rhombohedral lanthanum silver oxide (LaAgO$_{2}$) [R$\bar{3}$m, no. 166]; B3LYP; electronic contribution to the dielectric constant: 3.96; wavenumber of the lowest optical phonon at the Γ point: 84 cm⁻¹; top of the phonon spectrum at Γ with the LO–TO correction applied: 598 cm⁻¹
BiAuO2 [Cmcm]; r2SCAN meta-GGA; electronic contribution to the dielectric constant: 6.73; wavenumber of the lowest optical phonon at the Γ point: -84 cm⁻¹; top of the phonon spectrum at Γ with the LO–TO correction applied: 666 cm⁻¹
orthorhombic bismuth zirconium oxide (Bi$_{2}$ZrO$_{5}$) [Pnma, no. 62]; r2SCAN meta-GGA; electronic contribution to the dielectric constant: 6.70; wavenumber of the lowest optical phonon at the Γ point: -8 cm⁻¹; top of the phonon spectrum at Γ with the LO–TO correction applied: 636 cm⁻¹
tetragonal HfGeO$_{4}$ [I4$_{1}$/amd, no. 141]; HSE06 hybrid DFT; electronic contribution to the dielectric constant: 3.78; wavenumber of the lowest optical phonon at the Γ point: 124 cm⁻¹; top of the phonon spectrum at Γ with the LO–TO correction applied: 930 cm⁻¹